| compound | symmetry | system | theory | result |
|---|---|---|---|---|
| GeNiSr₂ | No. 160 | - | MACE-MPA-0 (machine-learned potential) | incompressibility 29 GPa |
| Pd₃TiZn₂(101) surface | No. 123 | slab thickness = 11.0 Å | HSE | theoretical band gap 0.00 eV |
| Ta8VMo3 | I4mm | - | GGA-PBEsol | mean density of states in a window of roughly ±0.4 eV centred on E_F 1.074 states/eV per atom; shear modulus (VRH average) 67.69 GPa; Young's modulus (Voigt–Reuss–Hill average) 184.4 GPa; maximum zone-centre vibrational frequency of the computational cell 231.3 cm^-1; enthalpy of mixing ΔH_mix from the P4/mmm end members Ta₂Mo and Ta₂V 0.375 meV atom⁻¹; Poisson's ratio from the Hill-averaged bulk and shear moduli 0.362 |
| A15 GeV₃ | No. 223 | substitutional Na impurity at the Ge site (Na_{Ge}), 1/8 substitution | r2SCAN+SOC | substitutional energy 6.06 eV |